DFT results

| formula | system | method | remark | ²⁹Si isotropic hf coupling (A_xx + A_yy + A_zz)/3 [MHz] | silicon-29 dipolar hyperfine coupling constant (A∥ − A_iso)/2 [MHz] |
|---|---|---|---|---|---|
| 4H-CSi | S-on-C substitution adjacent to a Si-site vacancy (S_C–V_Si), 4H polytype, charge -1, spin 1/2, on the hexagonal site of C and the quasi-cubic site of Si, about C1 symmetry, nucleus: Si with 4 C at 1.85 to 1.89 Å, 1.85 Å from the atom with the most spin | r2SCAN on HSE06 geometries | the isotropic part lacks core polarization | 31.5 | 1.40 |
| Si | Ga on a lattice site adjacent to Mn at an interstitial site (Ga_Si–Mn_i), charge 0, spin 2, about Cs symmetry, nucleus: Si with 4 Si at 2.33 to 2.36 Å, 4.82 Å from the atom with the most spin, mean of 2 alike | DD-PBE0 on HSE06 geometries | the isotropic part lacks core polarization | -5.17 | -0.98 |
| zinc-blende Si0.5Ge0.5 | Mn at an interstitial site (Mn_i), an ordered alloy, charge +1, spin 2, about C3v symmetry, nucleus: Si with 4 Ge at 2.39 to 2.40 Å, 4.61 Å from the atom with the most spin, mean of 6 alike | r2SCAN on HSE06 geometries | the isotropic part lacks core polarization | -3.05 | -0.30 |
| β-N4Si3 | Rh-on-Si substitution (Rh_Si), charge 0, spin 1/2, about Cs symmetry, nucleus: Si with 4 N at 1.69 to 1.74 Å, 3.13 Å from the atom with the most spin, mean of 2 alike | r2SCAN on HSE06 geometries | the isotropic part lacks core polarization | -22.1 | -1.73 |